Relaxed structures from a DFT study of the aqueous cleavage of the Al-As bond of Al(OH)2(H2O)-AsH2 (a cluster model of AlAs) by H3PO4; 3 further explicit waters

They can include metastable forms and fragments. Learned potentials proposed many of the starting structures.

The reactants' complex (1 Al, 1 As, 15 H, 10 O and 1 P atoms, singlet), relaxed in B3LYP-D4 in a continuum of water:
28
pbc="F F F"
O 1.418 -1.89 -0.399
Al 1.533 -0.237 -1.185
O 1.705 0.884 0.152
O -0.157 0.027 -1.806
As 3.166 -0.1 -2.985
O -1.683 -0.383 1.627
P -1.534 1.115 1.803
O -0.003 1.489 1.981
O -2.144 1.554 3.224
O -2.214 1.978 0.782
O -1.173 2.381 -1.628
O -2.019 -1.431 -0.802
O 0.291 -2.116 1.818
H 1.287 -2.693 -0.93
H 2.593 1.111 0.461
H -0.908 -0.576 -1.462
H -0.525 0.983 -1.793
H 4.301 -0.643 -2.118
H 2.815 -1.484 -3.528
H -1.999 -1.047 0.118
H 0.635 1.221 1.232
H -1.839 1.011 3.97
H -0.495 3.07 -1.563
H -1.558 2.297 -0.709
H -2.898 -1.223 -1.154
H 0.95 -2.006 0.541
H -0.442 -1.432 1.821
H 0.896 -1.861 2.532

The products' complex (1 Al, 1 As, 15 H, 10 O and 1 P atoms, singlet), relaxed in B3LYP-D4 in a continuum of water:
28
pbc="F F F"
O -1.849 -0.771 1.042
Al -0.351 -1.725 0.568
O -0.872 -3.372 0.667
O 0.984 -1.185 1.553
As -0.87 2.134 2.377
O 0.996 -0.051 -3.074
P -0.169 -0.002 -2.014
O -1.486 0.045 -2.706
O 0.022 1.306 -1.145
O 0.037 -1.213 -1.079
O 2.071 0.97 0.466
O -3.47 -0.329 -0.887
O 3.307 0.156 -1.861
H -1.678 0.096 1.487
H -0.263 -4.074 0.401
H 2.327 1.659 1.097
H 0.985 -1.351 2.505
H 0.456 2.121 3.119
H -1.55 3.071 3.364
H 1.923 -0.011 -2.662
H -0.46 3.241 1.421
H -2.55 -0.604 0.304
H 0.8 1.273 -0.504
H 1.731 0.194 0.999
H -3.995 -1.112 -1.115
H -2.825 -0.21 -1.635
H 3.748 -0.697 -1.724
H 3.004 0.441 -0.966

An intermediate (1 Al, 1 As, 15 H, 10 O and 1 P atoms, singlet), relaxed in B3LYP-D4 in a continuum of water:
28
pbc="F F F"
O 0.268 -1.555 1.878
Al -0.801 -1.052 0.272
O -1.802 -0.341 -1.255
O 0.784 -0.996 -0.701
As -2.191 -3.073 0.421
O -1.053 2.362 2.798
P -0.183 1.609 1.665
O 0.113 2.658 0.627
O 1.018 0.946 2.325
O -1.127 0.501 1.103
O 2.845 0.016 0.553
O 0.856 0.285 -2.991
O -0.836 2.06 -1.783
H 0.708 -0.728 2.231
H -1.536 0.591 -1.524
H 1.625 -0.698 -0.224
H 0.806 -0.552 -1.608
H -2.257 -3.326 -1.083
H -1.022 -4.034 0.62
H -1.25 1.806 3.57
H -1.856 -0.88 -2.06
H 0.947 -2.244 1.793
H 2.296 0.43 1.269
H 3.43 -0.611 1.005
H 0.335 1.073 -2.706
H 1.748 0.616 -3.18
H -0.49 2.353 -0.888
H -1.377 2.785 -2.127

An intermediate (1 Al, 1 As, 15 H, 10 O and 1 P atoms, singlet), relaxed in B3LYP-D4 in a continuum of water:
28
pbc="F F F"
O 0.098 -0.052 -1.513
Al -0.735 1.284 -0.753
O -2.446 0.967 -0.949
O -0.03 2.811 -1.217
As -0.295 1.177 1.743
O -1.239 -2.035 0.983
P -2.01 -2.508 -0.311
O -2.538 -3.89 -0.247
O -3.194 -1.477 -0.457
O -1.023 -2.313 -1.516
O 1.348 -2.188 1.066
O 2.51 2.509 -0.128
O 2.614 -0.202 -0.395
H 1.035 -0.179 -1.24
H -3.088 1.614 -0.623
H -0.435 3.629 -0.896
H 1.624 2.716 -0.514
H -1.394 0.674 2.633
H 0.86 0.343 2.209
H -0.225 -2.121 0.977
H -2.922 -0.51 -0.632
H -0.548 -1.384 -1.542
H 1.684 -3.018 0.695
H 1.81 -1.474 0.565
H 2.449 2.789 0.798
H 0.025 2.49 2.4
H 3.412 -0.43 -0.895
H 2.653 0.779 -0.244

An intermediate (1 Al, 1 As, 15 H, 10 O and 1 P atoms, singlet), relaxed in B3LYP-D4 in a continuum of water:
28
pbc="F F F"
O 0.982 1.072 -2.336
Al 0.64 -0.012 -0.727
O 2.456 0.464 -0.166
O 1.356 -1.544 -1.367
As 0.31 -1.308 1.718
O -1.943 1.733 1.652
P -3.228 1.013 1.309
O -3.883 1.936 0.14
O -2.918 -0.374 0.606
O -4.217 0.783 2.405
O -1.096 -0.295 -1.159
O 0.161 1.567 0.268
O 3.701 -1.865 -0.236
H 0.226 1.536 -2.733
H 3.102 -0.298 -0.093
H 0.735 -2.263 -1.538
H 2.846 -1.973 -0.746
H -0.24 -0.691 2.985
H 1.526 -1.961 2.341
H 1.733 1.688 -2.35
H 2.548 1.017 0.626
H -0.571 -2.537 1.712
H -2.172 -0.339 -0.112
H -1.25 -1.039 -1.756
H -0.716 1.615 0.815
H 0.249 2.411 -0.203
H 4.41 -1.948 -0.89
H -4.748 1.614 -0.164

An intermediate (1 Al, 1 As, 15 H, 10 O and 1 P atoms, singlet), relaxed in B3LYP-D4 in a continuum of water:
28
pbc="F F F"
O 0.128 -2.274 0.565
Al 0.838 -0.545 0.006
O -2.443 -2.703 0.746
O 1.491 1.207 -0.651
As 3.138 -1.214 0.89
O -0.807 -0.159 -0.697
P -2.105 0.586 -0.302
O -2.459 1.55 -1.553
O -3.282 -0.344 -0.184
O -1.826 1.466 0.917
O 1.268 -1.336 -1.778
O 0.069 3.264 0.187
O 0.328 0.26 1.731
H 0.579 -2.744 1.282
H -2.723 -3.405 0.138
H 2.418 1.376 -0.418
H 0.971 2.028 -0.377
H 3.527 0.16 1.438
H 3.921 -0.994 -0.406
H 0.743 -1.008 -2.528
H -2.831 -1.859 0.378
H -0.866 -2.45 0.643
H 2.201 -1.3 -2.049
H -1.778 2.223 -1.721
H -0.509 0.813 1.609
H -0.273 3.844 -0.51
H -0.711 2.731 0.495
H 0.995 0.825 2.153

An intermediate (1 Al, 1 As, 15 H, 10 O and 1 P atoms, singlet), relaxed in B3LYP-D4 in a continuum of water:
28
pbc="F F F"
O 2.858 -0.364 -1.632
Al 1.267 -0.24 -0.949
O 0.754 -1.339 0.424
O 0.489 -1.391 -2.281
As 2.223 1.584 0.932
O -1.897 -0.432 -1.905
P -1.5 0.969 -1.45
O -2.212 1.513 -0.249
O 0.057 1.012 -1.282
O -1.814 2.013 -2.64
O -1.633 -2.316 0.051
O 0.473 -0.491 2.84
O -1.514 1.251 2.333
H 3.594 0.091 -1.204
H -0.131 -1.817 0.28
H -0.505 -1.214 -2.302
H 0.126 -1.204 3.397
H 3.21 1.25 2.028
H 1.238 2.357 1.775
H -1.681 -3.195 -0.357
H 0.72 -1.004 1.389
H -0.289 0.139 2.705
H -1.877 -1.678 -0.667
H -1.75 1.319 1.368
H -1.458 1.738 -3.502
H 2.967 2.773 0.364
H 0.631 -2.351 -2.242
H -2.345 1.028 2.779

An intermediate (1 Al, 1 As, 15 H, 10 O and 1 P atoms, singlet), relaxed in B3LYP-D4 in a continuum of water:
28
pbc="F F F"
O -1.86 1.866 -0.593
Al -0.127 0.903 -0.329
O 0.379 2.002 0.964
O -1.125 -0.567 0.198
As 0.485 1.03 -2.717
O 1.982 -0.918 2.447
P 2.616 -0.222 1.272
O 1.494 -0.211 0.054
O 2.757 1.336 1.543
O 3.891 -0.771 0.73
O 1.693 -2.129 -1.645
O -0.252 -2.231 1.933
O -3.747 0.081 0.127
H -1.967 2.305 -1.453
H -0.132 2.804 1.13
H -2.111 -0.515 0.245
H -0.783 -1.264 0.868
H 1.849 1.672 -2.481
H -0.194 2.364 -3.021
H -0.024 -3.092 1.549
H 1.591 -0.993 -0.6
H 1.85 1.788 1.431
H 1.149 -2.891 -1.388
H 1.277 -1.786 -2.455
H 0.622 -1.799 2.165
H -2.701 1.377 -0.403
H -4.35 -0.335 -0.511
H -4.262 0.196 0.941

An intermediate (1 Al, 1 As, 15 H, 10 O and 1 P atoms, singlet), relaxed in B3LYP-D4 in a continuum of water:
28
pbc="F F F"
O -0.829 1.597 -1.02
Al -0.772 -0.309 -0.577
O -0.54 2.282 2.149
O 0.444 -0.656 -2.072
As -2.911 -0.799 -1.804
O 1.301 2.483 0.12
P 2.099 1.177 0.029
O 3.161 0.989 1.066
O 2.461 0.81 -1.403
O 0.89 0.044 0.401
O 1.316 -2.07 1.927
O -0.623 -2.172 0.04
O -1.607 0.114 1.128
H -0.904 1.801 -1.966
H 0.195 2.432 1.499
H 0.078 -0.496 -2.957
H 1.298 -0.104 -1.976
H -2.451 -2.101 -2.459
H -2.59 0.028 -3.05
H -0.041 2.128 -0.654
H -0.104 2.139 3.002
H 1.172 -0.656 1.054
H 1.097 -2.038 2.872
H 2.168 -2.532 1.866
H -1.239 0.939 1.586
H -0.54 -2.846 -0.654
H 0.049 -2.379 0.737
H -2.574 0.192 1.116

The products' complex (1 Al, 1 As, 15 H, 10 O and 1 P atoms, singlet), relaxed in B3LYP-D4 in a continuum of water:
28
pbc="F F F"
O 2.948 -0.417 -0.335
Al 1.202 -0.363 0.061
O 0.969 -2.18 -0.611
O 0.663 0.398 -1.665
As -0.934 3.677 -0.408
O -2.663 -1.639 0.125
P -1.957 -0.31 0.005
O -2.821 0.682 0.953
O -0.538 -0.35 0.628
O -1.88 0.287 -1.393
O -0.954 -3.645 0.377
O 1.348 1.479 0.797
O 1.638 -1.056 1.878
H 3.288 0.309 -0.872
H 0.277 -2.793 -0.203
H 1 -0.059 -2.451
H 2.194 1.926 0.633
H -2.444 3.639 -0.221
H -1.011 3.691 -1.927
H -0.841 -3.843 1.319
H 1.777 -2.693 -0.763
H 0.645 2.12 0.535
H -1.654 -2.93 0.336
H 0.969 -1.616 2.307
H -0.357 0.405 -1.726
H -0.845 5.191 -0.279
H -2.511 1.602 0.923
H 2.49 -1.512 1.977

The products' complex (1 Al, 1 As, 15 H, 10 O and 1 P atoms, singlet), relaxed in B3LYP-D4 in a continuum of water:
28
pbc="F F F"
O -1.182 -2.569 -1.388
Al -0.465 -1.051 -0.773
O -0.515 -1.647 1.129
O -0.442 -0.33 -2.591
As -1.295 1.191 2.855
O -0.086 3.041 -0.192
P 0.871 1.813 -0.652
O 2.225 1.983 -0.003
O 0.835 1.858 -2.169
O 0.181 0.528 -0.132
O -2.289 -0.241 -0.543
O 3.197 -0.464 0.469
O 1.365 -1.707 -0.941
H -1.167 -3.343 -0.811
H -0.696 -0.93 1.779
H -0.075 -0.907 -3.278
H 0.071 0.549 -2.61
H -1.993 1.684 4.116
H -0.231 2.278 2.881
H -0.185 3.107 0.773
H 1.504 -2.666 -0.932
H -1.119 -2.374 1.353
H -3.026 -0.863 -0.426
H -2.367 0.422 0.165
H -2.212 1.961 1.914
H 4.084 -0.527 0.082
H 2.909 0.482 0.319
H 2.1 -1.278 -0.396

The reactants' complex (1 Al, 1 As, 15 H, 10 O and 1 P atoms, singlet), relaxed in B3LYP-D4 in a continuum of water:
28
pbc="F F F"
O 0.706 -1.788 0.419
Al 1.573 -0.301 -0.49
O 1.684 0.533 1.078
O 0.023 0.12 -1.429
As 3.3 -1.747 -1.499
O -1.571 -1.152 1.481
P -1.68 0.216 2.134
O -0.267 0.629 2.718
O -2.585 0.106 3.457
O -2.296 1.306 1.308
O -0.946 2.412 -0.72
O -2.091 -1.418 -1.147
O 2.409 1.332 -1.37
H 0.584 -2.597 -0.103
H 2.143 1.383 1.1
H -0.772 -0.499 -1.378
H -0.343 1.052 -1.257
H 2.326 -2.849 -1.911
H 3.269 -1.089 -2.877
H -2.087 -1.337 -0.159
H 0.516 0.582 2.049
H -2.333 -0.622 4.05
H -1.483 2.057 0.043
H -1.583 2.828 -1.32
H -2.9 -0.972 -1.444
H -0.178 -1.586 0.877
H 2.654 1.226 -2.305
H 1.928 2.176 -1.307
